Computed values

According to r2SCAN+rVV10, SrBi2Cu2O4Te2 [I4/mmm] has a nearest-neighbour Bi–O distance of 2.18 angstrom, a nearest-neighbour Sr–O distance of 2.55 angstrom and a nearest-neighbour Cu–Te distance of 2.59 angstrom.
At the r2SCAN level, BaHf2N3 [Immm] shows a nearest-neighbour Hf–N distance of 2.08 angstrom and a nearest-neighbour Ba–N distance of 2.90 angstrom.
According to r2SCAN, BaSrIn [Pnma] has a nearest-neighbour Ba–In distance of 3.52 angstrom and a nearest-neighbour Sr–In distance of 3.59 angstrom.
According to r2SCAN+U, TlBe2PuF8 [P-1] has a nearest-neighbour Be–F distance of 1.49 angstrom, a nearest-neighbour Pu–F distance of 2.29 angstrom and a nearest-neighbour Tl–F distance of 2.89 angstrom.
According to r2SCAN+U+rVV10, PbVBr4 [C2/m] has a nearest-neighbour V–Br distance of 2.67 angstrom and a nearest-neighbour Pb–Br distance of 3.01 angstrom.
According to r2SCAN+rVV10, CuAlBrCl3 [P1] has a nearest-neighbour Al–Cl distance of 2.16 angstrom, a nearest-neighbour Al–Br distance of 2.31 angstrom and a nearest-neighbour Cu–Cl distance of 2.31 angstrom.
At the r2SCAN level, BaZn2P2 [Pnma] shows a nearest-neighbour Zn–P distance of 2.42 angstrom and a nearest-neighbour Ba–P distance of 3.19 angstrom.
According to r2SCAN+rVV10, RbAmS2 [R-3m] has a nearest-neighbour Am–S distance of 2.81 angstrom and a nearest-neighbour Rb–S distance of 3.33 angstrom.